Computed values

tetragonal FePt6Hg in P4/mmm by rMS-RPBEl => density of states within about 0.2 eV of the Fermi level 0.772 states/eV per atom, spin polarisation near the Fermi level 4.55 %, largest spin moment on one atom 3.421 μB
tetragonal Sc3HfZn4 in P4/mmm by hybrid DFT (HSE06) => density of states within about 0.2 eV of the Fermi level 0.532 states/eV per atom, shear modulus (Hill average) 53.39 GPa, Young's modulus (Hill average) 132.9 GPa, elastic constant C11 123.6 GPa, elastic constant C12 69.12 GPa, elastic constant C13 67.59 GPa
tetragonal TiAg5 in P4/mmm by hybrid DFT (HSE06) => density of states within about 0.2 eV of the Fermi level 0.348 states/eV per atom, spin polarisation near the Fermi level 9.42 %, largest spin moment on one atom 1.189 μB
AmO2 in P42/mnm by DFT (r2SCAN) (remark: doubtful) => density of states within about 0.2 eV of the Fermi level 0.439 states/eV per atom, spin polarisation near the Fermi level 100 %
rhombohedral Ca4Se3 in R-3m, +1.5% biaxial strain in the (11-20) plane, other dimensions held by DFT (r2SCAN) => density of states within about 0.2 eV of the Fermi level 0.144 states/eV per atom, energy relative to the unstrained cell 3.628 meV/atom, mean in-plane stress, positive in tension 1.381 GPa
cubic UV2 in Fd-3m by PBEsol+SOC => density of states within about 0.2 eV of the Fermi level 1.893 states/eV per atom
trigonal Au2In2Sb in P3m1 by DFT (LDA) => density of states within about 0.2 eV of the Fermi level 0.400 states/eV per atom
monoclinic Sn7Si in Cm by DFT (r2SCAN) => density of states within about 0.2 eV of the Fermi level 0.041 states/eV per atom
Ti4InC2O in P-6m2 by DFT (PBEsol) => density of states within about 0.2 eV of the Fermi level 0.366 states/eV per atom, shear modulus (Hill average) 126.0 GPa, Young's modulus (Hill average) 305.7 GPa, elastic constant C11 373.4 GPa, elastic constant C12 88.83 GPa, elastic constant C13 83.34 GPa
TlPtF3 in Pm-3m by hybrid DFT (HSE06) => density of states within about 0.2 eV of the Fermi level 0.229 states/eV per atom
D019 Mn3Ga by HSE12s => density of states within about 0.2 eV of the Fermi level 0.267 states/eV per atom, spin polarisation near the Fermi level -14.25 %, largest spin moment on one atom 4.534 μB; vs observed: ordered moment 2.4 μB (D0_19, for Mn)
trigonal Ir4NiCu in P3m1, on the lattice of Co4NiCu by DFT (LDA) => density of states within about 0.2 eV of the Fermi level 0.862 states/eV per atom
orthorhombic Pt3Se in Cmcm, at 12 GPa by DFT (PBEsol) => density of states within about 0.2 eV of the Fermi level 0.705 states/eV per atom
TiIr3SiGe in P-6m2, on the lattice of TiNi3SiGe by SCAN => density of states within about 0.2 eV of the Fermi level 0.761 states/eV per atom
tetragonal CaAuGa6 in P4/mmm, at 5 GPa by vdW-DF3-opt2 => density of states within about 0.2 eV of the Fermi level 0.248 states/eV per atom
rhombohedral PdZnO2 in R-3m by hybrid DFT (HSE06) => density of states within about 0.2 eV of the Fermi level 0.416 states/eV per atom, mean Fermi velocity 6.216 10⁵ m/s
monoclinic Au2CuIn2 in C2/m by DFT (PBEsol) => density of states within about 0.2 eV of the Fermi level 0.297 states/eV per atom
cubic BaNbS3 in Pm-3m, +1% biaxial strain in the (001) plane by HSE12s => density of states within about 0.2 eV of the Fermi level 0.236 states/eV per atom, energy relative to the unstrained cell 2.842 meV/atom, mean in-plane stress, positive in tension 1.949 GPa
BaNdMn2O5 in P4/mmm by hybrid DFT (HSE06) => density of states within about 0.2 eV of the Fermi level 0.067 states/eV per atom, spin polarisation near the Fermi level 89.63 %, largest spin moment on one atom 4.092 μB
tetragonal SrMg4Ge3 in P4/mmm by hybrid DFT (HSE06) => density of states within about 0.2 eV of the Fermi level 0.080 states/eV per atom
tetragonal potassium tetrafluoroaurate in P4/mmm by DFT (PBEsol) => density of states within about 0.2 eV of the Fermi level 0.163 states/eV per atom
cubic Pd7Si in Fm-3m by TM => density of states within about 0.2 eV of the Fermi level 1.232 states/eV per atom
rhombohedral La2NiVO6 in R-3, at 1.5 GPa by DFT (r2SCAN) (remark: doubtful: the run may have ended in a false, metastable or unconverged electronic or spin state) => density of states within about 0.2 eV of the Fermi level 0.469 states/eV per atom, spin polarisation near the Fermi level -100 %
tetragonal Ti3HfCN3 in P4/mmm by v2-sregTM => density of states within about 0.2 eV of the Fermi level 0.384 states/eV per atom